DFT results

With MACE-MPA-0+D3(BJ) (machine-learned potential), we obtain for indium gallium aluminum arsenide (InGa<sub>2</sub>Al<sub>3</sub>As<sub>6</sub>) in P3m1, No. 156 (ε = +1.6% along [11-20], all other strain components zero) an energy relative to the unstrained cell of 2.236 meV/atom and a uniaxial stress, positive in tension of 1.854 GPa.